compound & system & functional & remark & ΔΔE_TS (covered − clean, each vs. gas phase) [eV] \\
\hline
reaction Ru(Me-amd)2(CO)2* → Ru(CH3NC(CH3)NCH2)(Me-amd)(CO)2* + H* on Ru(0001) precovered with 12.6 Si per nm² & 1.59 nm² cell, Me-amd: N,N'-dimethylacetamidinate & RPBE//rev-vdW-DF2 & the layer has a lower arrangement that the search missed; the surface itself rearranges; the search may have missed a lower arrangement of the layer; the clean surface was searched harder than the layer; it binds differently on the clean surface; the clean surface's cell may differ in width & 1.16 \\
reaction Mo(PhEt)2* → Mo(cyclo[C(CHCH3)CHCHCHCHCH])(PhEt)* + H* on Mo(321) precovered with 7.8 O per nm² & 1.67 nm² cell, PhEt: ethylbenzene & r2SCAN+rVV10//rev-vdW-DF2 & the same calculation in rev-vdW-DF2 missed its lab check on clean surfaces' barriers; it binds differently on the clean surface & 3.43 \\
dissociation of adsorbed SiH$_3$CH$_3$ into adsorbed CH$_3$ and SiH$_3$ on Si-terminated Mo$_3$Si(110) with 7.4 preadsorbed Br atoms per nm² & periodic surface cell of 1.35 square nanometres & optB88-vdW//rev-vdW-DF2 & the same calculation in rev-vdW-DF2 missed its lab check on clean surfaces' barriers; it binds differently on the clean surface & 1.58 \\
the reaction (CH3)3CNH2* → CH3C(CH2)(CH3)NH2* + H* on Ir(111) precovered with 2.9 CH2CHCH2 per nm² & 1.03 nm² cell & RPBE//rev-vdW-DF2 & - & 1.34 \\
step N$_2$H$_4$* → NH$_2$NH* + H* on hfac-precovered Rh(211) (1.7 hfac/nm²) & 1.78 nm² cell, hfac: hexafluoroacetylacetonate & optB88-vdW//rev-vdW-DF2 & the same calculation in rev-vdW-DF2 missed its lab check on clean surfaces' barriers; the layer has a lower arrangement that the search missed; the barrier may be too high, as the path starts above the reactants' lowest state; the layer rearranges into a higher form than its reference, and a lower one may exist; the search may have missed a lower arrangement of the layer; the clean surface's cell may differ in width & -0.01 \\
the reaction H2* → 2 H* on Al/Rh-terminated RhAl(110) precovered with 13.8 H per nm² & 1.01 nm² cell & rev-vdW-DF2 & this method missed its lab check on clean surfaces' barriers; getting through the layer probably has a higher barrier; it binds differently on the clean surface & 0.60 \\
decomposition of SiCl$_4$* to SiCl$_3$* + Cl* on Ru/Si-terminated RuSi(110) in the CsCl structure type, preloaded with 6.2 Cl/nm² & periodic surface cell of 0.97 square nanometres & optB88-vdW//rev-vdW-DF2 & the same calculation in rev-vdW-DF2 missed its lab check on clean surfaces' barriers; the search may have missed a lower arrangement of the layer; DFT didn't follow the whole path; the clean surface's value is doubtful & 0.88 \\
the reaction SiH2Cl2* → SiHCl2* + H* on Ni/Si-terminated NiSi(111) precovered with 2.6 PF3 per nm² & 1.16 nm² cell & RPBE//rev-vdW-DF2 & the barrier may be too high, as the path starts above the reactants' lowest state; the layer rearranges into a higher form than its reference, and a lower one may exist; it binds differently on the clean surface & 1.13 \\